Calculated properties

Q: What does LAK on r²SCAN geometries give for an H atom (neighbours Ga at 1.68 Å (which has 3 O), Zn at 1.73 Å (3 O); nearest O at 2.79 and 2.85 Å) at an O vacancy holding one H (charge +1; as H on metal; the missing O was bonded to 1 Ga and 2 Zn; nearest metals Ga at 1.7 Å, Zn at 1.9 Å, Zn at 2.9 Å, Ga at 3.4 Å and Zn at 3.4 Å) in amorphous indium gallium zinc oxide with an atomic ratio of In:Ga:Zn = 1:1:4 (remark: such values missed their lab check, which had only other elements; a learned potential made the glass)?
A: The quadrupole coupling C_Q of ²H is 0.065 MHz and the field-gradient asymmetry η is 0.35.

Q: What does DFT (r2SCAN) give for wz-AlN (coherently strained (0001) film, +3% biaxial, one polarization domain) (remark: not checked against measurements)?
A: The elastic constant C11 is 351 GPa, the elastic constant C12 is 95 GPa, the elastic constant C13 is 103 GPa, the elastic constant C33 is 294 GPa and the elastic constant C44 is 133 GPa.

Q: What does r²SCAN-D4//PBE0-D3(BJ) give for the gas-phase reaction Ti(NMe2)3(O2CH) → Ti(NMe2)3 + O2CH (remark: not checked against measurements)?
A: The bond dissociation enthalpy at 298 K is 464.5 kJ/mol.

Task: estimate the r²SCAN+rVV10 result for one NH3 molecule in a-C:H with a hydrogen content of 36 at.% (simulation cell C96H54) (solute at rest in its lowest-energy site in one amorphous cell, centred 2.12 Å from the nearest atom of the solute-free host, minimum solute–host separation r(H–C) = 2.11 Å) (remark: the glass is a bond-switching model; for the intact gas, which may also react with the glass).
Answer: harmonic wavenumber of the guest with the glass held still (highest mode) 3500 cm-1, harmonic wavenumber of the guest with the glass held still (2nd highest mode) 3480 cm-1, harmonic wavenumber of the guest with the glass held still (3rd highest mode) 3400 cm-1, harmonic wavenumber of the guest with the glass held still (4th highest mode) 1640 cm-1, harmonic wavenumber of the guest with the glass held still (5th highest mode) 1640 cm-1 and harmonic wavenumber of the guest with the glass held still (6th highest mode) 1180 cm-1

Q: What does LAK ΔSCF on r²SCAN geometries give for the O atom (of those within 4 Å) whose 1s level changes most at an O vacancy (charge +2) in amorphous In-Ga-Zn oxide (In:Ga:Zn = 2:1:1) (remark: not checked against measurements; a learned potential made the glass; without the cell's charged background, about 0.2 eV higher per unit of positive charge; some sites aren't minima in HSE06; some sites include a lasting rearrangement of the glass)?
A: The core-level O 1s binding-energy shift (relative to its element's mean in the defect-free film, mean over 26 sites) is 0.34 eV, the core-level O 1s binding-energy shift (relative to its element's mean in the defect-free film, lowest of 26 sites) is -1.01 eV, the core-level O 1s binding-energy shift (relative to its element's mean in the defect-free film, highest of 26 sites) is 1.13 eV, the core-level O 1s binding-energy shift (relative to its element's mean in the defect-free film, mean over the 3 sites where it's bonded to 2 In and 1 Ga) is 0.34 eV, the core-level O 1s binding-energy shift (relative to its element's mean in the defect-free film, mean over the 3 sites where it's bonded to 2 In, 1 Ga and 1 Zn) is 0.48 eV and the core-level O 1s binding-energy shift (relative to its element's mean in the defect-free film, mean over the 3 sites where it's bonded to 2 In and 2 Zn) is 0.33 eV.

Q: What does r²SCAN+rVV10 give for Mg-doped tetragonal (P42/nmc) HfO2 with Mg on 3.12% of cation sites and compensating vacancies on 1.56% of O sites (epitaxial constraint: polar phase (111), biaxial strain +2%, orientation of lowest energy for this phase, 1 SQS, Hf31MgO63) (remark: not checked against measurements; the tetragonal cell is distorted, and is tetragonal only on average)?
A: The shortest edge of the pseudocubic cell is 5.076 Å, the middle edge of the pseudocubic cell is 5.086 Å and the longest edge of the pseudocubic cell is 5.215 Å.

Q: What does LAK on r²SCAN geometries give for an In atom (bonded to 5 O; 2.96 Å from the defect) at an O vacancy holding one H (charge +1; as H on metal; the missing O was bonded to 3 In; nearest metals In at 2.1 Å, In at 2.2 Å, In at 2.4 Å, In at 3.1 Å and In at 3.2 Å) in amorphous indium gallium zinc oxide with an atomic ratio of In:Ga:Zn = 4:2:3 (remark: such values missed their lab check, which had only other elements; a learned potential made the glass; the sign means little, as η is near 1)?
A: The quadrupole coupling C_Q of ¹¹⁵In is -213 MHz.

Task: estimate the r²SCAN on HSE06 geometries result for the H-O pair (H_i–O_i) in ZnGaInO4 (space group P2/m, monoclinic) (Ga and Zn ordered in rows, charge 0, spin 1/2, about C1 symmetry, nucleus: O with 1 Ga at 1.82 Å and 2 Zn at 2.05 to 2.20 Å, with the most spin) (remark: this charge is never the stable one).
Answer: quadrupole coupling eQVzz/h of ¹⁷O -8.58 MHz and net spin on the atom (in its Voronoi cell) 0.591 electrons

Task: estimate the DFT (PBEsol) result for an anatase TiO2 supercell of 8 formula units with 2 In substituting for Ti and 2 F for O (minimum-energy configuration among those examined, no residual stress, sp. gr. P-421m, anatase parent-cell axes (a ≤ b)) (remark: the same calculation in r2SCAN+rVV10 missed its lab check).
Answer: soft-mode frequency along a 150 cm-1, soft-mode frequency along b 150 cm-1, soft-mode frequency along c 170 cm-1, soft-mode share of the ionic permittivity along a 0.12, soft-mode share of the ionic permittivity along b 0.12 and soft-mode share of the ionic permittivity along c 0.33

Q: What does DFT (PBEsol) give for vacancy-compensated Ba-doped Pca2₁ Hf0.5Zr0.5O2, Ba on 3.12% of cation sites and vacancies on 1.56% of O sites (film orientation (111), biaxial strain +3%, alloy model: one Zr16Hf15BaO63 SQS, domain state: single, tensor axes: 1 = long axis, 3 = P direction from the fluorite reference) (remark: not checked against measurements)?
A: The elastic constant C44 is 69 GPa, the elastic constant C55 is 40 GPa and the elastic constant C66 is 80 GPa.

Q: What does HSE06 on r²SCAN geometries give for a Zn atom (bonded to 4 O; to 5 O without the defect; 2.05 Å from the defect) at an O vacancy (charge +2; the missing O was bonded to 2 In and 1 Zn; nearest metals Zn at 2.0 Å, In at 2.4 Å, In at 2.5 Å, In at 3.4 Å and In at 3.5 Å) in amorphous indium gallium zinc oxide with an atomic ratio of In:Ga:Zn = 5:1:3 (remark: such values missed their lab check; a learned potential made the glass)?
A: The quadrupole coupling C_Q of ⁶⁷Zn is -19.8 MHz.

Q: What does ωB97M-V//ωB97X-D3(BJ) give for the gas-phase dissociation InBr3(NCMe)⁺ → InBr3⁺ + MeCN (NCMe: acetonitrile) (remark: not checked against measurements)?
A: The dissociation energy at 0 K is 1.90 eV.

Task: estimate the ωB97M-V//ωB97X-D3(BJ) result for gaseous C3H3N2 (SMILES C1=CN=C[N]1) (remark: not checked against measurements).
Answer: adiabatic ionization energy 9.53 eV

Q: What does RPBE + transition-state theory with r²SCAN vibrations give for Al-Mo divacancy in Al8Mo3 (space group C2/m) (cell with β = 101°) (remark: the same calculation in r2SCAN missed its lab check on diffusion in compounds; a lower path may exist; uses lower magnetic states in which it wasn't relaxed)?
A: The log10 of the defect's own diffusion coefficient in cm²/s at 300 °C (along c) is -29.9.

Task: estimate the a collision-limit estimate on r²SCAN-D4//PBE0-D3(BJ) result for the gas-phase reaction [Mg(NMe2)2]2 → 2 Mg(NMe2)2 (remark: not checked against measurements).
Answer: log10 of an upper bound on the high-pressure rate constant in s⁻¹ (200 °C) -9.0, log10 of an upper bound on the high-pressure rate constant in s⁻¹ (300 °C) -4.1 and log10 of an upper bound on the high-pressure rate constant in s⁻¹ (400 °C) -0.6

Q: What does optB88-vdW//r²SCAN+rVV10 give for the reaction [C11H19O2]* + HfCp(NMe2)3 → NMe2* + [C11H19O2]Hf(C5H5)(NMe2)2* (HfCp(NMe2)3 = (cyclopentadienyl)tris(dimethylamido)hafnium) at a full inhibitor layer of 2,2,6,6-tetramethyl-3,5-heptanedione (enol) (bound by Hthd + OH* → C11H19O2* + H2O; 1.7 per nm²) on amorphous HfO2 with 6.7×10¹⁴ OH/cm² (slab cell with a surface area of 1.19 nm²) (remark: not checked against measurements; from a constrained structure, not a true saddle; one patch of a glass that a learned potential made)?
A: The transition-state energy (relative to the separated reactants) is 3.58 eV and the activation barrier (from the adsorbed state) is 4.60 eV.

Task: estimate the r²SCAN with semicore states result for an O atom (bonded to 2 Ga and 1 Zn at 1.84 to 1.91 Å) in amorphous indium gallium zinc oxide with an atomic ratio of In:Ga:Zn = 1:3:2 (defect-free, melt-quenched sample 3) (remark: such values missed their lab check; a learned potential made the glass).
Answer: quadrupole coupling C_Q of ¹⁷O 5.69 MHz

Q: What does PBE0-D3(BJ)//ωB97X-D3(BJ) give for the gas-phase electron-impact dissociative ionization SiBrI3 + e⁻ → I⁺ + SiBrI2 + 2e⁻ (remark: not checked against measurements)?
A: The thermochemical threshold energy at 0 K is 13.18 eV.

Q: What does DFT (LDA) give for silicon-doped wurtzite Al0.75Sc0.25N (6.25% of the cation sites) with 2.08% compensating cation vacancies ((0001) growth plane, -2% biaxial strain, disorder represented by a single quasi-random Al32Sc12Si3N48 supercell) (remark: not checked against measurements)?
A: The longitudinal sound speed along c at open circuit is 9.37 km/s.

Task: estimate the r²SCAN+rVV10 result for the reaction O-Ta(NMe2)4* + H → O-Ta(NMe2)3* + HNMe2 (ligand's removal by a hydrogen atom; following O-H* + Ta(NMe2)5 → O-Ta(NMe2)4* + HNMe2; the grafted Ta is bonded to one O of the surface) on alpha-cristobalite SiO2 (101) surface, single silanol coverage 4.9 /nm² (lateral cell area of 1.63 nm²) (remark: not checked against measurements; an electron probably moves on adsorption; the surface has already gained unpaired spins).
Answer: activation barrier (from the adsorbed state) 0.38 eV

Q: What does DFT (LDA) give for oxygen-deficient antipolar Pbca HfO2 with cation fractions of 6.25% La and 6.25% Sc compensated by vacancies at 3.12% of the oxygen positions (cell and ions relaxed to zero stress, single Hf28La2Sc2O62 SQS cell) (remark: not checked against measurements)?
A: The energy relative to the polar Pca21 phase is -11.8 meV per formula unit.

Task: estimate the RPBE//r²SCAN+rVV10 result for a rearranged NH2- and NH-terminated amorphous Si3N4 surface at an adsorbed HCl coverage of 5.2 nm⁻² (A = 1.16 nm² per surface cell) (remark: a rebuilt layer, which a real surface needn't reach; one patch of a glass that a learned potential made).
Answer: shift of the vacuum level from the unmodified surface (against the potential deep in the slab) 0.69 eV

Task: estimate the ωB97M-V/SMD//B3LYP-D4 with 12 explicit outer waters result for the aqueous-phase ligand substitution [Pd(H2O)4]²⁺ + C2O4²⁻ → [Pd(C2O4)(H2O)2] + 2 H2O (ligand, in any protonation state: oxalate) (remark: this method missed its lab check; the method's mean absolute error on like measurements is 1.8 log units; a structure keeps a stray imaginary mode).
Answer: log10 of the binding constant at 25 °C 9.2 and standard Gibbs energy of reaction at 25 °C -52.5 kJ/mol

Q: What does ωB97M-V//ωB97X-D3(BJ) give for gaseous Ir(CO)2(NO) (name: dicarbonyl(nitrosyl)iridium)?
A: The N 2p share of the extra electron's orbital in the relaxed anion is 38 %, the O 2p share of the extra electron's orbital in the relaxed anion is 35 %, the C 2p share of the extra electron's orbital in the relaxed anion is 19 %, the share of the extra electron's orbital in the relaxed anion that lies outside the free atoms' occupied shells is 6 % and the root-mean-square radius of the extra electron's orbital in the relaxed anion is 2.2 Å.

Q: What does DFT (r2SCAN) give for interstitial Cl in w-InN?
A: The distance from the Cl atom to its nearest neighbour, N (charge +1) is 1.77 Å.

Task: estimate the r²SCAN+rVV10 result for one Al atom on free-standing monolayer h-BN with a four-atom hole (one N and its three neighbours) whose 6 rim atoms each carry one H (where it lands, in a periodic sheet of 74 atoms).
Answer: highest filled level relative to the vacuum (on the atom's side) -3.43 eV and lowest empty level relative to the vacuum (on the atom's side) -2.27 eV

Task: estimate the r²SCAN-D4//PBE0-D3(BJ) result for the gas-phase reaction SiH3(hmds) → SiH2 + SiMe3(NHSiMe3) (hmds: bis(trimethylsilyl)amido) (remark: not checked against measurements; the saddle lies below the separated products).
Answer: activation enthalpy at 298 K (one step) 275.9 kJ/mol

Q: What does rev-vdW-DF2 give for NH2* → NH* + H* on Rh(111) at a NH precoverage of 6.0 nm⁻² (lateral cell area: 1.01 nm²)?
A: The N-H distance in the transition state (breaking bond) is 1.34 Å, the magnitude of the transition state's imaginary frequency (rigid slab) is 1207 cm-1, the net Bader charge on the adsorbate in the transition state is -0.42 e and the zero-point correction to the forward barrier is -0.23 eV.

Task: estimate the RPBE ΔSCF on r²SCAN+rVV10 geometries result for a Mo atom (in Cl4Mo; bonded to 4 Cl, and to 3 Cu of the surface) of the adsorbed product of the step MoCl5 → MoCl4* + Cl* on bare (111)-oriented copper surface (adsorbed at a surface density of 1.14 × 10¹⁴ per cm²) (remark: its lab check passed, but had no case like this; its calibration, in a metal, may not carry over; the product may have lower forms; about the mean of a spin-split line; less sure for a transition metal in a compound).
Answer: core-level Mo 3d5/2 binding energy (from the Fermi level, calibrated to one measured line) 228.02 eV

Q: What does r²SCAN+rVV10 give for Y-substituted m-phase ZrO2 (P21/c) with an Y cation fraction of 6.25% and a compensating O-vacancy fraction of 1.56% (epitaxial constraint: polar phase (001), biaxial strain +2%, orientation of lowest energy for this phase, 1 SQS, Zr30Y2O63)?
A: The density is 5.711 g/cm³ and the effective polar phonon frequency is 346 cm-1.

Q: What does RPBE on PBEsol geometries give for Ag substituting for Mo at a ⟨100⟩ edge dislocation in Mo (space group Im-3m, cubic) (⟨100⟩(011) slip system, dislocation line along ⟨011⟩, one defect every 8.9 Å along the dislocation) (remark: the same calculation in r2SCAN missed its lab check in other metals)?
A: The binding energy to the dislocation (positive if they attract) is 1.34 eV.

Task: estimate the r²SCAN+SOC result for TaCoSi (space group Pnma) (r2SCAN structure, axes b < a < c).
Answer: ballistic conductance per area (across the (111) plane) 0.144 ×10¹⁵ S/m²